Compound, Space group, Case, Method, Remark, Result
"thermal ALD of Cu on Cu(111) from [Cu(iPrNC(CH3)NiPr)]2 and H2O2, in that order", -, "doses: 10 Pa for 2 s then 100 Pa for 10 s, with 5 s purges, iPr-amd: N,N'-diisopropylacetamidinate", a mean-field microkinetic model on optB88-vdW//rev-vdW-DF2 (worse than guessing on published processes), "this model missed its lab check; the precursor already loosens a ligand as it lands; the model has no sink for the precursor's carbon, so any that stays limits growth; saturation is unsure, as dense layers rebuild the surface; unlimited, CVD-like growth from an endless supply of gas, with solid C favoured", net areal density of Cu atoms added per cycle at 400 °C 35000 atoms/nm²
Pt(CH2CHCH2)2 adsorbed on Si-terminated PtSi(011) (axes b < a < c) with 5.7 I per nm² adsorbed beforehand, -, supercell area of 1.58 nm², rev-vdW-DF2, "a rough estimate, and no saddle", "barrier to passage of the molecule through the surface layer, measured from the gas phase 0.99 eV"
amorphous Ga-Zn oxide (Ga:Zn = 1:2), -, "O atom (bonded to 3 Ga; 2.55 Å from the defect) at interstitial H (charge -1; as H on metal; nearest metals Zn at 1.7 Å, Ga at 1.7 Å, Ga at 2.7 Å, Zn at 2.8 Å and Zn at 3.1 Å)", LAK on r2SCAN geometries, such values missed their lab check; a learned potential made the glass; usually not the lowest form at this charge, ¹⁷O QCC (C_Q) 5.03 MHz
α-quartz SiO2, P3221, "Mg on Si's site next to P on Si's site, net spin 1 μB at charge 0 and 0 μB at charge -1", HISS, this method missed its lab check, (0/−) thermodynamic transition level above the valence band edge 2.88 eV; (0/−) thermodynamic transition level below the conduction band edge 6.10 eV
2H-MoTe2, -, "rhodium-for-molybdenum substitution, chemical potentials referenced to the elemental phases", HSE06, a hybrid suits this metal reservoir poorly; not checked against measurements, defect formation energy at mid-gap 0.77 eV; most stable charge state with the Fermi level at midgap 0.00 e; defect formation energy at the valence band maximum (q = +1) 0.50 eV; defect formation energy at the valence band maximum (q = 0) 0.77 eV; defect formation energy at the valence band maximum (q = -1) 1.48 eV
HfS2 (P-3m1) with Cl on 5.56% of the S sites (1.7×10²¹ cm⁻³), -, "bulk layered crystal, periodic array of neutral dopants, at the undoped r2SCAN+rVV10 lattice, no spin-orbit coupling", r2SCAN on r2SCAN+rVV10 geometries, not checked against measurements, "change in VBM energy due to doping, with the host atom cores as reference -0.144 eV; spectral weight retained by the valence band edge 90 %; fraction of the valence band edge state on chlorine 1.4 %; ΔE_CBM (doped minus undoped, host cores aligned) -0.020 eV; unfolded spectral weight of the conduction band minimum 97 %; projection of the CBM state onto Cl 0.4 %"
Si-C bond-breaking step in the wet etch of Si(OH)F2-CH3 (low-k organosilicate glass cluster model) by aqueous F⁻ with NH4⁺, -, "3 additional explicit water molecules, 1 M preassociated etchant, alternative associative pathway, not the lowest path found", LC-ωPBE-D3(BJ)/SMD//B3LYP-D4, this method missed its lab check, "ΔG‡(25 °C, largest rise from reactants or any earlier minimum) 157.1 kJ mol⁻¹"
gaseous IrMeF, -, name: fluoro(methyl)iridium, G0W0@ωB97X-D3(BJ)//ωB97X-D3(BJ), not checked against measurements; a ground state's spin is unsure, "E_B of occupied level 1 (numbered from the HOMO, degenerate levels grouped) 9.1 eV; E_B of occupied level 2 (numbered from the HOMO, degenerate levels grouped) 9.1 eV; E_B of occupied level 3 (numbered from the HOMO, degenerate levels grouped) 9.4 eV; E_B of occupied level 4 (numbered from the HOMO, degenerate levels grouped) 9.5 eV; E_B of occupied level 5 (numbered from the HOMO, degenerate levels grouped) 9.6 eV; E_B of occupied level 6 (numbered from the HOMO, degenerate levels grouped) 9.9 eV"